First-principles data

Q: What does HSE06 hybrid DFT give for the complex formed by a F-on-O substitution and a Cl-on-O substitution in monoclinic ZrO2 (charge +1, spin 1/2, on the O site with 3 Zr at a mean 2.09 Å and the O site with 3 Zr at a mean 2.09 Å, about C1 symmetry, nucleus: Zr with 5 O at 2.11 to 2.21 Å, 1 F at 2.30 Å and 1 Cl at 2.45 Å, with the most spin) (remark: hardly checked against measurements for such a metal; much of the isotropic part may be the PAW potential's error; the isotropic part is numerically unsure by about 3 MHz; the orbital term is left out, and may be large; the isotropic part lacks core polarization)?
A: The isotropic ⁹¹Zr hyperfine coupling a is 90.7 MHz.

Q: What does HSE06 hybrid DFT give for the complex formed by a W-on-Hf substitution and an Al-on-Zr substitution in ordered Hf0.5Zr0.5O2 (space group Pc) (polar orthorhombic phase, Hf and Zr in alternate (001) planes, charge +2, spin 1/2, about C1 symmetry, nucleus: Zr with 7 O at 2.05 to 2.53 Å, 2.53 Å from the atom with the most spin) (remark: the isotropic part is numerically unsure by about 3 MHz; the isotropic part lacks core polarization)?
A: The isotropic ⁹¹Zr hyperfine coupling a is 4.10 MHz.